r2SCAN+rVV10 predicts that USr$_{2}$Se$_{4}$ in #55 has an electron density of states mass of 3.9 m_e, an effective density of conduction states at 300 K of 1.9e+20 per cm³, a distance to the next conduction band of its spin of 0.18 eV, a hole mass of 2.5 m_e, a hole density of states mass of 3.8 m_e and an effective density of valence states at 300 K of 1.9e+20 per cm³.